First-principles data

With r²SCAN+rVV10, we obtain for the band of the Si-O stretch of O bonded to Si and three W (mixed with the symmetric W-O stretch of O bonded to Si and three W; one mode per cell) at the reacting site after the step SiMe3(NMe2) → SiMe3* + NMe2* on W(110) with O occupying threefold hollows at half-monolayer coverage, (2×1) (1.1 nm² cell) (remark: such values missed their lab check in r2SCAN+rVV10; the product may have lower forms) a harmonic frequency of 741 cm^-1 and a harmonic band position after H → D exchange of 747 cm^-1.